{"compound": "Ba2CmO4", "space_group": "Pbam", "method": "r²SCAN shifted to the HSE06 gap", "static index of refraction (electronic only)": 2.10, "electronic part of the relative permittivity (ε_el)": 4.39, "589 nm refractive index": 2.08, "birefringence in the long-wavelength limit": 0.170, "optical anisotropy Δn (589 nm)": 0.525, "energy at which direct absorption first reaches 1 per micrometre [eV]": 1.89}